Simulation summary

- Sr2Pd2TeSeO12 (C2, #5): r²SCAN+rVV10 mean electron mass 2.44 electron masses
- ScAlBr6 (Fm-3m, #225), with the lattice vectors of ScGaBr6: TASK mean electron mass 0.53 electron masses
- Mg4Se2I3Br (Cm): HISS (remark: doubtful) mean electron mass 0.38 electron masses
- C5FeO5 (C2/c): DFT-LDA mean electron mass 3.93 electron masses
- YScCu2O4 (P-3m1, #164): TASK mean electron mass 1.00 electron masses
- C11H12FIN4O3 (P1), at 1 GPa: r²SCAN+rVV10 mean electron mass 1.69 electron masses
- PbZn3Se3Te (Imm2, #44): r2SCAN meta-GGA mean electron mass 0.33 electron masses
- MgPb2Zn3Te6 (P3m1, #156), with the lattice vectors of MgHg2Zn3Te6: HLE16 mean electron mass 0.29 electron masses
- BaNa2GeSSe3 (P1): DFT-LDA mean electron mass 0.46 electron masses
- CaMn3SiGe3O12 (R-3): r2SCAN meta-GGA (remark: not the ground state) mean electron mass 0.39 electron masses
- NaCaLuF6 (P3, #143): DFT (PBEsol) mean electron mass 0.52 electron masses
- PN2F5 (P1): r²SCAN+D4 (remark: doubtful) mean electron mass 2.89 electron masses
- Sc2VPO8 (I-4m2): LAK mean electron mass 1.72 electron masses
- tetragonal LaVO4 (I41/amd), +1% uniaxial strain along [100]: DFT (PBEsol) mean electron mass 1.19 electron masses
- ZrS3 (zirconium trisulfide) (Cmcm, #63), external pressure of 3 GPa: HSE06+D3 mean electron mass 0.71 electron masses
- MgNbVO6 (Cm, #8): DFT (PBEsol) (remark: doubtful) mean electron mass 2.10 electron masses
- h-BN (P63/mmc), -2.4% uniaxial strain along [1-100]: rSCAN mean electron mass 0.54 electron masses
- monoclinic copper germanium sulfide, -2% (100) biaxial strain: r2SCAN meta-GGA mean electron mass 0.15 electron masses
- PbCl2-type cadmium fluoride, with the lattice vectors of CaF2: DFT (PBEsol) mean electron mass 0.32 electron masses [expt.: unstrained CdF2 (Fm-3m): electron mass = 0.4 m_e]
- ordered In0.4Al0.6N (C2/m, #12), -1% (001) biaxial strain: TM mean electron mass 0.23 electron masses
- Zn6Hg2S6TeSe (Imm2, #44), +1.6% (001) biaxial strain: DFT (PBEsol) mean electron mass 0.09 electron masses
- α-oxygen (O), external pressure of 1.5 GPa: rVV10 mean electron mass 1.92 electron masses
- B8 magnesium telluride: DFT (PBEsol) mean electron mass 0.28 electron masses
- C14H8Te2 (P2_1/c, #14): r²SCAN+D4 mean electron mass 1.80 electron masses
- Cs2ZnSi (Cmcm, #63), -1% (001) biaxial strain: HSEsol+SOC mean electron mass 0.48 electron masses
- PbGe4SiN8 (I-4, #82): SCAN+rVV10 mean electron mass 0.20 electron masses
- C2N4O4Se3 (C2/c, #15): DFT-LDA mean electron mass 2.21 electron masses
- AgH2OCl (Pmma, #51): DFT-LDA mean electron mass 0.36 electron masses
- MgTa2O6 (magnesium tantalate) (P4_2/mnm, #136), uniaxial strain ε = +3% along [110]: r²SCAN+SOC mean electron mass 1.76 electron masses
- SbGaCl6 (C2): r2SCAN meta-GGA mean electron mass 1.52 electron masses
- Sn2MgO3 (Pmn2_1, #31), +1% (001) biaxial strain: LAK mean electron mass 0.46 electron masses
- Cs2SeS2 (Cmc21), -1% uniaxial strain along [001]: DFT (PBEsol) mean electron mass 0.57 electron masses